First-principles data

Calculations on Te on Si's site next to interstitial O in diamond cubic Si in Fd-3m (charge 0, Cs symmetry, local vibrational mode: the 2nd highest of 2, mostly of atoms other than the defect's O) with RPBE at r2SCAN's lattice yield a harmonic vibrational frequency (64-site supercell, single k-point) of 621 cm-1.
Calculations on the band of the antisymmetric Hf-Cl stretch of Cl bonded to Hf (one mode per cell) at the reacting site before the step O-HfCl3* + NH3 → O-HfCl2(NH2)* + HCl (earlier: HfCl4 binds at O-H and loses Cl as HCl) on α-cristobalite SiO$_2$(101) slab bearing 4.9 single silanols (≡Si-OH) per square nanometer of surface (1.6 nm² cell) with r2SCAN+rVV10 (remark: such values missed their lab check in r2SCAN+rVV10; less sure, as it couples to atoms that were held) yield a vibrational frequency in the harmonic approximation of 356 cm-1 and an ω$_{harm}$ (D in place of H) of 353 cm-1.